First-principles data

PbSiPAs (space group No. 160) / MACE-MPA-0+D3(BJ) (machine-learned potential) / elastic stiffness c11 63.61 GPa / elastic stiffness c12 29.96 GPa / elastic stiffness c13 8.54 GPa / elastic stiffness c33 72.32 GPa / elastic stiffness c44 -102.7 GPa
CaSr3O8 (space group R-3) / SevenNet-l3i5 (machine-learned potential) / elastic stiffness c11 105.1 GPa / elastic stiffness c12 70.84 GPa / elastic stiffness c13 50.76 GPa / elastic stiffness c33 113.9 GPa / elastic stiffness c44 5.10 GPa